First-principles data

- reaction RuCl2(CO)3* + Si* → RuCl(CO)3* + SiCl* on Ru/Si-terminated CsCl-type RuSi(110): rev-vdW-DF2 Ru-Cl separation at the saddle point for the dissociating bond 2.79 angstrom, TS Cl···Si distance (bond formation) 2.49 angstrom, imaginary frequency of the transition state (magnitude, rigid slab) 46 1/cm, transition-state net Bader charge of the adsorbate -0.63 e, ZPE correction to the forward barrier -0.02 eV
- amorphous ternary oxide containing indium and zinc in a mole ratio of 1 to 3, Zn atom (bonded to 4 O at 1.96 to 2.17 Å), defect-free quenched configuration #4: DFT (r2SCAN) (remark: such values missed their lab check; a learned potential made the glass) ⁶⁷Zn NMR quadrupolar coupling parameter C_Q 24.0 MHz, asymmetry parameter η of the electric field gradient tensor 0.37